Calculated properties

Q: What does rVV10 give for XeF4 (I4/m) (at 4 GPa)?
A: The CBM effective mass is 1.74 m₀.

Q: What does r²SCAN+D3(BJ) give for AlGaInTe<sub>3</sub> (Cm) (+1.6% biaxial strain parallel to (001))?
A: The CBM effective mass is 0.26 m₀.